{"compound": "pristine Co(0001)", "system": "surface Co atom (bonded to 9 Co, and to Hf of the adsorbate; 0.2 Å below the adsorbate-free surface's top heavy atom) beside intact adsorbed HfCl4, surface concentration Γ = 1.19 nm⁻²", "method": "r2SCAN ΔSCF on r2SCAN+rVV10 geometries", "remark": "its lab check passed, but had no case like this; about the mean of a spin-split line", "binding energy offset of the cobalt 2p3/2 photoemission peak from the substrate's own peak [eV]": 0.09, "Co 2p3/2 XPS shift due to initial-state effects, measured from the substrate's own peak [eV]": -0.12, "final-state component of the Co 2p3/2 CLS (referenced to the substrate line) [eV]": 0.21}
{"compound": "pristine CoSi2(111) terminated by a complete Si–Co–Si triple layer", "system": "Co atom (in C2CoNO3; bonded to N and 2 C, and to Si and Co of the surface) of reacted Co(CO)3(NO) (split into C2CoNO3 (on Co and Si) and CO (on Co)), surface concentration Γ = 0.91 nm⁻²", "method": "PBEsol ΔSCF on r2SCAN+rVV10 geometries", "remark": "its lab check passed, but had no case like this; other products may be lower; less sure for a transition metal in a compound", "binding energy offset of the cobalt 2p3/2 photoemission peak from the substrate's own peak [eV]": 1.35}